With r2SCAN+SOC, we obtain for Zr6IrSb2 (space group P31m) a N(E) within ~0.4 eV of EF of 0.736 states/eV per atom.
With AM05, we obtain for Y substituting for Ba (10-fold site) in BaBS3 (space group P1) (1 in 6) (remark: doubtful: the moment doesn't fit the electron count, so bands are partly filled on this k-mesh) a total magnetic moment per cell of 0.852 μ_B and a largest atomic spin magnetic moment of 0.095 μ_B.
With BEEF-vdW, we obtain for a (11-20)-oriented slab of ordered InP0.75As0.25 (about 10 Å thick ({110} on the underlying cubic axes), with N for the outermost As) a computed energy gap of 0.81 eV.
With r²SCAN, we obtain for pyrite-type GeN2 a computed widest band gap in the vicinity of the Fermi level of 2.931 eV and a computed energy of the lowest unoccupied state relative to the highest occupied state of 2.931 eV.
Calculations on the V(Se)^{0} defect (site 3 of 6) in Mo3NbSe6Te2 (space group P3m1) (36-atom cell) with rVV10 yield a N(E) within ~0.4 eV of EF of 0.360 states/eV per atom.
Calculations on ordered Ba0.75Ca0.25O (space group Pm-3m) with rigid-ion Morse (force field) yield a cell volume per atom of 19.2 Å³/atom.
With r²SCAN, we obtain for ZnRuTi2 (space group P4/mmm) an a-axis lattice constant of 3.088 angstrom and a unit-cell edge length c of 6.217 angstrom.
Calculations on an Al5AgW2Ti(010) slab (space group Fmm2) (6.7 Å film) with SG4 yield a work function Φ of 4.34 eV.
Calculations on Hg substituting for Zn in YHfZn2 (space group P4/mmm) (1 in 16) with GAM yield a N(E) within ~0.4 eV of EF of 0.690 states/eV per atom.
Calculations on Fe5Ga3 (space group Cmmm) with r²SCAN yield a magnetic moment of 1.56 μB/atom.
With r²SCAN, we obtain for the (110) surface of ZrTiAg (space group I4mm) (8.7 Å film) a N(E) within ~0.2 eV of EF of 1.308 states/eV per atom.
With PBEsol, we obtain for Bi substituting for Y in YB6 (space group Pm-3m) (1 in 8) a N(E) within ~0.4 eV of EF of 0.181 states/eV per atom.
Calculations on a LuPo(110) slab (space group Fm-3m) (13.0 Å film) with PET-MAD-S 1.6 (machine-learned potential) yield a specific surface energy of 0.56 J m⁻².
With r2SCAN+SOC, we obtain for the (10-10) surface of BaAg2Al (space group P63/mmc) (7.9 Å film) (remark: doubtful: it includes the strain energy of another functional's geometry) a specific surface energy of 0.90 J m⁻².
Calculations on a (100)-oriented slab of ordered Cd0.6Zn0.4S (about 8 Å thick ({110} on the underlying cubic axes)) with sX-LDA yield an electron affinity (EA) of 4.10 eV.
Calculations on Pt5W (space group Cmmm) with HISS yield a computed energy gap of 0.00 eV.